AcCuNb2O7 in No. 119
functional: r²SCAN
magnetization M: 0.00 μ_B/atom

BaPbTe2 in No. 166
functional: r2SCAN+rVV10
magnetization M: 0.00 μ_B/atom

YScGe2 in No. 38
functional: r²SCAN
magnetization M: 0.00 μ_B/atom

BaCaTc2O6 in No. 140
functional: r²SCAN
magnetization M: 0.00 μ_B/atom

KNbN2 in No. 227
functional: GGA-PBE
magnetization M: 0.00 μ_B/atom

Rb2KInF6 in No. 87
functional: HSE
magnetization M: 0.00 μ_B/atom

BaI2 in No. 189
functional: r2SCAN+rVV10
magnetization M: 0.00 μ_B/atom

Cs2CrO4 in No. 12
functional: r²SCAN
magnetization M: 0.00 μ_B/atom

KCaAs in No. 187
functional: r2SCAN+rVV10
magnetization M: 0.00 μ_B/atom

ZrCl2 in No. 156
functional: r2SCAN+D4
magnetization M: 0.00 μ_B/atom

Mn4FeCo10Ge5 in No. 87
functional: r²SCAN
magnetization M: 1.30 μ_B/atom

ScFeCo2 in Fm-3m
functional: r²SCAN
magnetization M: 1.26 μ_B/atom

La3Rh3As4 in No. 220
functional: r²SCAN
magnetization M: 0.00 μ_B/atom

CrV3O8 in No. 8
functional: r2SCAN+U
magnetization M: 0.42 μ_B/atom

La6Ni4O13 in Amm2
functional: r2SCAN+U
magnetization M: 0.00 μ_B/atom

EuPd2Ga in No. 63
functional: r²SCAN
remark: the magnetic order is undecided
magnetization M: 1.75 μ_B/atom